Formula  Space group  System  Functional  Result
luzonite-type In₀.₂₅Ga₀.₇₅As  -  -  DFT (r2SCAN)  volume 24.1 Å³ per atom
(131) InY₃Te₆ surface  Cmc2₁  -  DFT (r2SCAN)  surface energy 0.41 J/m²
TaInTl₂S₂  R3m  -  r2SCAN+rVV10  ratio of the second-greatest to the greatest of the three principal plasma energies 1; share of sunlight that a flat surface absorbs 32 %; transmittance of daylight through a film 10 nm thick 46 %; plasmonic quality −ε1/ε2 at 633 nm 1.15; reflectance at 633 nm 64 %; contrast of the reflectance between polarisations at 633 nm 50 points
TaC  P63/mmc  -  r2SCAN+rVV10  ratio of the second-greatest to the greatest of the three principal plasma energies 1; share of sunlight that a flat surface absorbs 36 %; transmittance of daylight through a film 10 nm thick 28 %; plasmonic quality −ε1/ε2 at 633 nm 0.72; reflectance at 633 nm 69 %; contrast of the reflectance between polarisations at 633 nm 6 points
WVO₅  P1̄  -  r2SCAN+U  bulk modulus 127 GPa
Ca4Zn2Te3  P-3m1  -  vdW-DF-cx  energy of formation -1.17 eV per atom
SnBa₂O₂S₂  I4/mmm  -  r2SCAN+rVV10  bulk modulus 73 GPa
NaWN2  R-3m  -  rev-vdW-DF2  volume 11.2 Å³ per atom
BeZn₂HgSe₄  I4̄  -  a fit to the RPA's screening (on r2SCAN's bands)  inverse range of the screening 1.22 Å⁻¹
Ba3Mn2O8  R-3m  -  r2SCAN+U  energy of formation -2.46 eV per atom
NbSc₄Na₃O₆N₂  R3̄m  -  r2SCAN+rVV10  shear modulus 96 GPa; Young's modulus 235 GPa
TaMo  Imma  (001) surface  DFT (r2SCAN)  work function 4.70 eV
SnNaCl₃  R3c  -  r2SCAN+rVV10  hydrostatic piezoelectric coefficient 59.4 pC/N; least principal strain coefficient in a field along the polar axis 15.0 pC/N; largest coupling of a shear thickness vibration 38.3 %
BaSrBiI  R3m  -  hybrid DFT (HSE06)  calculated least direct gap 1.67 eV
(101̄7) trigonal Ti₂C surface  R3̄m  -  DFT (r2SCAN)  work function 3.60 eV
InMgBr₃  Pnma  -  r2SCAN+rVV10  density 4.47 g/cm³; energy above competing phases 4 meV/atom; cohesive energy 3.10 eV/atom